Calculated properties

Within HSE06+D3(BJ), monoclinic VSnSe3Te in Cm, monoclinic is found to have a largest atomic spin magnetic moment of 1.831 μ_B.

Within HSE06+D3(BJ), TiBrI2 in Ama2 (+2% uniaxial strain along [010]) is found to have a largest atomic spin magnetic moment of 0.929 μ_B.

Within MS1, Na2AuCoO4 in Pm is found to have a largest atomic spin magnetic moment of 1.672 μ_B.

tetragonal tungsten vanadium oxide W2VO6 in P42/mnm, tetragonal was studied in HISS, where its largest atomic spin magnetic moment equals 1.621 μ_B.

Within PBEsol0, rhombohedral cadmium molybdenum fluoride CdMoF6 in R-3, rhombohedral (+1.6% biaxial strain in the (0001) plane, other dimensions held) is found to have a largest atomic spin magnetic moment of 1.291 μ_B.

Within GGA-PBEsol, tetragonal americium(III) oxychloride in P4/nmm, tetragonal (+2.25% uniaxial strain along [110], other dimensions held) is found to have a largest atomic spin magnetic moment of 5.354 μ_B, a strain energy per atom of 3.418 meV per atom and a longitudinal stress in uniaxial tension (+) or compression (−) of 3.054 GPa.

trigonal cesium nickel rhodium chloride CsNiRhCl6 in P-31m, trigonal was studied in r²SCAN, where its largest atomic spin magnetic moment equals 1.427 μ_B.

Ca2MnI6 in P-31m (at 1 GPa) was studied in rev-vdW-DF2, where its largest atomic spin magnetic moment equals 4.332 μ_B.

Within Hartree-Fock, MnGe3S2Te2 in R-3m is found to have a largest atomic spin magnetic moment of 4.739 μ_B.

perovskite potassium trifluoronickelate in Pm-3m, cubic (+1.5% biaxial strain in the (001) plane) was studied in WC, where its largest atomic spin magnetic moment equals 1.565 μ_B. In experiments on unstrained KNiF3 (perovskite, Pm-3m), the ordered moment is 2.2 μB (for Ni).

Within MS0, hexagonal chromium tin oxide CrSnO2 in P63/mmc, hexagonal (spins up-up-down-down) is found to have a largest atomic spin magnetic moment of 2.864 μ_B and a relative energy (ferromagnetic start = 0) of 0.865 meV per Cr atom.

cubic nickel orthogermanate in Fd-3m, cubic (+3% uniaxial strain along [110]) was studied in GGA-PBEsol, where its largest atomic spin magnetic moment equals 1.545 μ_B, its strain energy per atom equals 5.359 meV per atom and its longitudinal stress in uniaxial tension (+) or compression (−) equals 5.922 GPa. Experiment gives unstrained Ni2GeO4 (cubic, Fd-3m) an ordered moment of 2.2 μB (for Ni, 4.2 K).

tetragonal silver manganese tin sulfide Ag2MnSnS4 in I-4, tetragonal was studied in DFT-LDA, where its largest atomic spin magnetic moment equals 3.928 μ_B.

Within DFT-LDA, rhombohedral zinc manganese titanium oxide ZnMn2TiO6 in R3, rhombohedral is found to have a largest atomic spin magnetic moment of 3.880 μ_B.

rhombohedral NdAgSeTe in R-3m, rhombohedral was studied in HSE, where its largest atomic spin magnetic moment equals 2.856 μ_B.

Within GGA-PBEsol, Mn4S3Se in P3m1 (on the lattice of Cd4S3Se) is found to have a largest atomic spin magnetic moment of 4.430 μ_B.

Within r²SCAN, MoSbF6 in P-3 (remark: not the ground state) is found to have a largest atomic spin magnetic moment of 2.608 μ_B.

Within TASK, trigonal magnesium manganese chloride MgMnCl6 in P312, trigonal is found to have a largest atomic spin magnetic moment of 3.267 μ_B.

Within HSE03, trigonal vanadium molybdenum oxide V2MoO6 in P-31m, trigonal (on the lattice of Ta2MoO6) is found to have a largest atomic spin magnetic moment of 1.714 μ_B.

tetragonal cesium manganese fluoride Cs2MnF5 in P4/mmm, tetragonal was studied in BEEF-vdW (remark: not the ground state), where its largest atomic spin magnetic moment equals 3.670 μ_B, its MAE (positive for easy axis) equals 0.122 meV per atom, its MAE per unit volume (positive for easy-axis anisotropy) equals 0.924 MJ/m³ and its orbital contribution to the magnetic moment of the most magnetic element equals -0.030 μ_B.

Within r²SCAN, tetragonal barium calcium manganese oxide BaCaMnO4 in I4mm, tetragonal is found to have a largest atomic spin magnetic moment of 2.558 μ_B.

LuCoGaO4 in Cm (at 6 GPa) was studied in r²SCAN, where its largest atomic spin magnetic moment equals 2.493 μ_B.

Within LDA+U, monoclinic NiOF3 in C2/m, monoclinic is found to have a largest atomic spin magnetic moment of 2.032 μ_B.

Within r²SCAN, U3O8 in P-62m is found to have a largest atomic spin magnetic moment of 0.593 μ_B and a total energy with respect to the Cmmm structure of 0.89 meV per atom.

cubic Er-Tl compound ErTl3 in Pm-3m, cubic was studied in r2SCAN+SOC, where its largest atomic spin magnetic moment equals 2.449 μ_B and its maximum absolute m_orb over all atomic sites equals 1.979 μ_B.

tetragonal HoSb2O4I in P4/mmm, tetragonal was studied in HSE, where its largest atomic spin magnetic moment equals 3.930 μ_B.

tetragonal Nd-Cu-Sn compound NdCuSn3 in I4mm, tetragonal was studied in WC (remark: not the ground state), where its largest atomic spin magnetic moment equals 3.486 μ_B.

Within GGA-PBEsol, monoclinic silver nickel iodide AgNiI4 in C2, monoclinic is found to have a largest atomic spin magnetic moment of 1.092 μ_B.

Within r2SCAN+rVV10, monoclinic H4CoO2F2 in C2/m, monoclinic is found to have a largest atomic spin magnetic moment of 2.738 μ_B.

trigonal lead manganese chloride PbMn2Cl6 in P-31m, trigonal was studied in TASK, where its largest atomic spin magnetic moment equals 4.630 μ_B.

rhombohedral yttrium scandium titanium oxide Y2ScTiO6 in R-3, rhombohedral was studied in PBEsol+SOC, where its largest atomic spin magnetic moment equals 0.690 μ_B and its maximum absolute m_orb over all atomic sites equals 0.006 μ_B.

Rb4MoS4 in P-43m was studied in AM05, where its largest atomic spin magnetic moment equals 1.383 μ_B.